DFT results

r2SCAN on HSE06 geometries predicts that the Ta_{Sn}–Zn_{Sn} pair in tetragonal rutile SnO2 (charge +1, spin 1, about C1 symmetry, nucleus: Sn with 6 O at 2.02 to 2.21 Å, 3.69 Å from the atom with the most spin) (remark: the isotropic part lacks core polarization) has an isotropic ¹¹⁹Sn hyperfine coupling a of 65.4 MHz and an axial ¹¹⁹Sn hyperfine coupling b (A∥ = a + 2b) of 3.08 MHz.